## rock-salt LiI (110), film thickness 10.6 Å
DFT (PBE) results
VBM depth below vacuum: 5.8 eV
observed: LiI (Fm-3m): ionisation energy = 7.3 eV (photoemission threshold)

## W4Mo in Fmmm, (010) surface, 8.9 Å film
EAM (force field) results
surface energy σ: 2.5 J/m^2

## AlGa$_{2}$As$_{3}$ in Cmc2$_{1}$, #36
DFT-LDA results
remark: doubtful: it includes the strain energy of another functional's geometry
ΔE$_{f}$: -0.4 eV per atom

## orthorhombic CV$_{2}$
PET-OMAD-S (machine-learned potential) results
ΔE$_{f}$: -0.5 eV per atom
observed: CV2 (phase not stated): formation enthalpy = -35.4 kcal/mol (298 K)